DFT results

yttrium iron silicide Y$_{2}$Fe$_{3}$Si$_{6}$ (space group P-3m1) by r2SCAN => net magnetization 0.0 μB per atom
magnesium zinc oxide MgZn$_{3}$O$_{4}$ (space group P-4m2) by HSE06 => net magnetization 0.0 μB per atom
Sn$_{12}$Ge$_{2}$IrTaO$_{32}$ (space group Fmmm) by HSE06 => net magnetization 0.0 μB per atom
NiTh$_{2}$Si$_{4}$Te$_{2}$ (space group I4/mmm) by r2SCAN => net magnetization 0.0 μB per atom
hafnium molybdenum nitride Hf$_{2}$Mo$_{3}$N$_{6}$ (space group P6$_{3}$/mcm) by r2SCAN => net magnetization 0.0 μB per atom
lithium boride LiB$_{2}$ (space group P6/mmm) by r2SCAN => net magnetization 0.0 μB per atom
Zr$_{2}$CO (space group P6$_{3}$/mmc) by r2SCAN => net magnetization 0.0 μB per atom
magnesium mercury aluminum selenide Mg$_{9}$HgAl$_{4}$Se$_{16}$ (space group P-3m1) by r2SCAN => net magnetization 0.0 μB per atom
Zn$_{4}$Ru$_{3}$Ni$_{9}$Ba$_{7}$KGeAs$_{15}$ (space group Pmm2) by r2SCAN => net magnetization 0.0 μB per atom
hafnium zirconium silicide HfZrSi (space group P4/mbm) by r2SCAN => net magnetization 0.0 μB per atom
barium ruthenium oxide Ba$_{15}$Ru$_{3}$O$_{19}$ (space group Pmmm) by r2SCAN (remark: the magnetic order is undecided) => net magnetization 0.2 μB per atom
PaO$_{4}$B (space group P-1) by r²SCAN+rVV10 => net magnetization 0.0 μB per atom
tantalum carbide Ta$_{3}$C$_{2}$ (space group R-3m) by r2SCAN => net magnetization 0.0 μB per atom
Al$_{4}$In$_{4}$MgPbF$_{30}$ (space group P-1) by r²SCAN+rVV10 => net magnetization 0.0 μB per atom
niobium indium antimonide NbIn$_{7}$Sb$_{8}$ (space group F-43m) by r²SCAN+rVV10 => net magnetization 0.0 μB per atom
YNaCs$_{2}$H$_{3}$F$_{3}$ (space group R-3m) by r2SCAN => net magnetization 0.0 μB per atom
GaBH$_{4}$ (space group F-43m) by r²SCAN+rVV10 => net magnetization 0.0 μB per atom
magnesium thorium oxide Mg$_{6}$ThO$_{8}$ (space group P4/nmm) by r²SCAN+U => net magnetization 0.0 μB per atom
intermetallic W$_{3}$Al (space group P4/nmm) by PBEsol => net magnetization 0.0 μB per atom
Nb2In4Al (space group P4/mbm) by r2SCAN => net magnetization 0.0 μB per atom
manganese tantalum nitride MnTaN$_{2}$ (space group Cmcm) by r²SCAN+rVV10 => net magnetization 0.0 μB per atom
MgCd3Sb8Si2Br16 (space group P3m1) by rev-vdW-DF2 => net magnetization 0.0 μB per atom
SnSO$_{4}$ (stannous sulfate) (space group Pnma) by r2SCAN => net magnetization 0.0 μB per atom
Zn15SnTe16 (space group I-43m) by r²SCAN+rVV10 => net magnetization 0.0 μB per atom